Simulation summary

Task: estimate the PBE result for WMo₂ (No. 12) ((001) plane strained biaxially by +2%, remaining dimensions unchanged).
Answer: density of states N(E) averaged over approximately EF ± 0.2 eV 0.556 states/eV per atom

Task: estimate the PBEsol result for FeB-type titanium monosilicide (No. 62) (+2.4% (001) biaxial strain) (remark: doubtful).
Answer: density of states N(E) averaged over approximately EF ± 0.2 eV 0.302 states/eV per atom

Q: What does PBE give for Ni₂GeSi (No. 123)?
A: The density of states N(E) averaged over approximately EF ± 0.2 eV is 0.560 states/eV per atom and the average electron speed at the Fermi level is 5.120 10⁵ m/s.

Task: estimate the PBEsol result for Co3Fe (Pm-3m).
Answer: density of states N(E) averaged over approximately EF ± 0.2 eV 1.075 states/eV per atom, average electron speed at the Fermi level 3.301 10⁵ m/s, spin polarization near EF -63.03 % and maximum spin magnetic moment on a single atom 2.591 Bohr magnetons

Task: estimate the LDA result for SnBiSbS4 (R3m) (on the lattice of SnBiSbSe4) (remark: doubtful).
Answer: density of states N(E) averaged over approximately EF ± 0.2 eV 0.098 states/eV per atom

Q: What does LDA give for LaNi₄Cu (No. 187) ([0001] axis strained uniaxially by +1.5%)?
A: The density of states N(E) averaged over approximately EF ± 0.2 eV is 0.993 states/eV per atom and the maximum spin magnetic moment on a single atom is 0.000 Bohr magnetons.

Q: What does r2SCAN give for Zn₃SSe₂ (No. 164) (remark: doubtful)?
A: The density of states N(E) averaged over approximately EF ± 0.2 eV is 0.202 states/eV per atom.

Task: estimate the PBEsol result for Fe₂Pt₃Ni₃ (No. 99) (-2% (001) biaxial strain).
Answer: density of states N(E) averaged over approximately EF ± 0.2 eV 0.898 states/eV per atom, spin polarization near EF -57.48 %, maximum spin magnetic moment on a single atom 2.997 Bohr magnetons, energy relative to the unstrained structure 10.35 meV atom⁻¹ and ⟨σ∥⟩ (tension positive) -6.807 GPa

Task: estimate the r2SCAN result for RuMoN₂ (No. 166) (pressure: 4 GPa).
Answer: density of states N(E) averaged over approximately EF ± 0.2 eV 0.712 states/eV per atom and average electron speed at the Fermi level 4.494 10⁵ m/s

Q: What does r2SCAN give for Zr₂OsCu (No. 123) ([110] axis strained uniaxially by +1.6%) (remark: doubtful: the differences between the cells may be largely numerical noise or rounding)?
A: The density of states N(E) averaged over approximately EF ± 0.2 eV is 0.750 states/eV per atom and the average electron speed at the Fermi level is 3.396 10⁵ m/s.

Task: estimate the LDA (VWN) result for HgGa₂ (No. 140) (constrained to the AuGa₂ lattice).
Answer: density of states N(E) averaged over approximately EF ± 0.2 eV 0.366 states/eV per atom

Q: What does PBE give for Fe₅Co₃ (No. 65) (+1.5% (001) biaxial strain)?
A: The density of states N(E) averaged over approximately EF ± 0.2 eV is 0.714 states/eV per atom, the spin polarization near EF is -52.94 %, the maximum spin magnetic moment on a single atom is 2.650 Bohr magnetons, the energy relative to the unstrained structure is 5.014 meV atom⁻¹ and the ⟨σ∥⟩ (tension positive) is 4.768 GPa.

Task: estimate the optB88-vdW result for Ni₄SiGe₃ (No. 6) ([001] axis strained uniaxially by -1%).
Answer: density of states N(E) averaged over approximately EF ± 0.2 eV 0.279 states/eV per atom

Task: estimate the r2SCAN result for In₂AgSn (No. 123).
Answer: density of states N(E) averaged over approximately EF ± 0.2 eV 0.399 states/eV per atom and average electron speed at the Fermi level 8.291 10⁵ m/s

Task: estimate the rVV10 result for a two-dimensional (2D) nanosheet of PdTaNbTe₆.
Answer: density of states N(E) averaged over approximately EF ± 0.2 eV 0.270 states/eV per atom

Q: What does r2SCAN give for niobium diboride (NbB₂) (No. 191) (constrained to the ZrB₂ lattice)?
A: The density of states N(E) averaged over approximately EF ± 0.2 eV is 0.410 states/eV per atom and the average electron speed at the Fermi level is 7.456 10⁵ m/s.

Task: estimate the r²SCAN+D3(BJ) result for NbSTe (No. 160).
Answer: density of states N(E) averaged over approximately EF ± 0.2 eV 0.992 states/eV per atom and average electron speed at the Fermi level 2.048 10⁵ m/s

Q: What does LDA+U give for PbCu₂O₃ (No. 65)?
A: The density of states N(E) averaged over approximately EF ± 0.2 eV is 0.322 states/eV per atom.

Task: estimate the rSCAN result for PtPdCo₄ (No. 166).
Answer: density of states N(E) averaged over approximately EF ± 0.2 eV 0.943 states/eV per atom, spin polarization near EF -73.80 % and maximum spin magnetic moment on a single atom 2.076 Bohr magnetons

Q: What does PBEsol give for PbZnSSe (No. 123) (pressure: 2 GPa)?
A: The density of states N(E) averaged over approximately EF ± 0.2 eV is 0.213 states/eV per atom and the average electron speed at the Fermi level is 7.473 10⁵ m/s.

Q: What does PBE give for MgZn₃Se₄ (No. 221) (remark: doubtful)?
A: The density of states N(E) averaged over approximately EF ± 0.2 eV is 0.213 states/eV per atom.

Task: estimate the WC result for a sheet of NbSe2 (-1% uniaxial strain along a shortest lattice vector).
Answer: density of states N(E) averaged over approximately EF ± 0.2 eV 0.905 states/eV per atom, energy relative to the unstrained structure 0.869 meV atom⁻¹ and σ2D (uniaxial, tensile positive) -0.841 N/m

Q: What does PBEsol give for Si₂GeSn (No. 187)?
A: The density of states N(E) averaged over approximately EF ± 0.2 eV is 0.134 states/eV per atom.

Task: estimate the WC result for Ge3SiC2 (P3m1) (at 8 GPa).
Answer: density of states N(E) averaged over approximately EF ± 0.2 eV 0.233 states/eV per atom

Task: estimate the PBEsol result for MoNi (No. 166).
Answer: density of states N(E) averaged over approximately EF ± 0.2 eV 1.213 states/eV per atom and average electron speed at the Fermi level 4.183 10⁵ m/s

Task: estimate the PBEsol result for FeNiSbI (No. 156) (constrained to the FeNiSbBr lattice).
Answer: density of states N(E) averaged over approximately EF ± 0.2 eV 0.931 states/eV per atom, average electron speed at the Fermi level 2.492 10⁵ m/s, spin polarization near EF -24.24 % and maximum spin magnetic moment on a single atom 0.836 Bohr magnetons

Task: estimate the LAK result for ε-Ag₃Sn (No. 59) ([100] axis strained uniaxially by +2.25%).
Answer: density of states N(E) averaged over approximately EF ± 0.2 eV 0.262 states/eV per atom

Q: What does AM05 give for CoNi₄Cu₅ (No. 187) ((0001) plane strained biaxially by +3%, remaining dimensions unchanged)?
A: The density of states N(E) averaged over approximately EF ± 0.2 eV is 1.007 states/eV per atom, the spin polarization near EF is -28.18 % and the maximum spin magnetic moment on a single atom is 1.663 Bohr magnetons.

Task: estimate the PBE result for TaNbN (No. 8).
Answer: density of states N(E) averaged over approximately EF ± 0.2 eV 0.383 states/eV per atom

Q: What does PBE give for HgPbSTe (No. 123) (pressure: 1.5 GPa) (remark: doubtful: the average over energy may be far from the value at the Fermi level itself, and can even change the other way)?
A: The density of states N(E) averaged over approximately EF ± 0.2 eV is 0.354 states/eV per atom.

Task: estimate the LDA result for In2O (Pn-3m).
Answer: density of states N(E) averaged over approximately EF ± 0.2 eV 0.576 states/eV per atom

Q: What does PBE give for La₂In (No. 194) ((0001) plane strained biaxially by +3%, remaining dimensions unchanged)?
A: The density of states N(E) averaged over approximately EF ± 0.2 eV is 1.689 states/eV per atom.